Calculated properties

When Sr₂SSe (space group R-3m, #166) is calculated with WC (remark: doubtful: it includes the strain energy of another functional's geometry), the energy relative to the P4/mmm phase is -8.71 meV atom⁻¹.

When RhPt (space group R-3m) is calculated with LDA (remark: doubtful), the energy relative to the P4/mmm phase is 10.97 meV atom⁻¹.

When SrTa₂O₆ (space group P-31m, #162) is calculated with PBEsol, the energy relative to the P4/mmm phase is 14.67 meV atom⁻¹.

When TaPt (space group Cmcm, #63) is calculated with WC (remark: doubtful: it includes the strain energy of another functional's geometry), the energy relative to the P4/mmm phase is 100.1 meV atom⁻¹.